Computed values

trigonal SnGe2Se2Te in P3m1, #156
functional: GGA-PBE
remark: doubtful
hole effective mass (harmonic mean over directions): 0.238 m₀

CSi7 in P3m1
functional: WC
volume: 17.8 Å³ per atom